First-principles data

HISS gives an interstitial N2 molecule in amorphous Ga-Zn oxide (Ga:Zn = 5:1) (remark: a learned potential made the glass; not checked against measurements; a lower hop is often missed; one hop doesn't show how mobile it is) a standard deviation over sites beside voids of the lowest single-hop barrier (charge 0, N2 moves to another place) of 0.81 eV.
HSE06 hybrid DFT predicts that molecular N₂ at an interstitial site in a-InGaZnO₄ with a reduced density of 5.53 g/cm³ (remark: a learned potential made the glass; not checked against measurements; a lower hop is often missed; one hop doesn't show how mobile it is) has a standard deviation over sites beside voids of the lowest single-hop barrier (charge 0, N2 moves to another place) of 1.09 eV.